Calculated properties

According to r2SCAN+rVV10, SnMgLi2Se4 (space group I-42m) has a phonon-screened binding energy Eb of the lowest-energy exciton of 0.0637 eV, a ground-state exciton radius with lattice screening of 15.7 Å, a relative decrease in exciton binding energy from phonon screening (lowest exciton, direct or indirect) of 38 % and a 90th-percentile phonon energy weighted by contribution to ionic screening of 48 meV.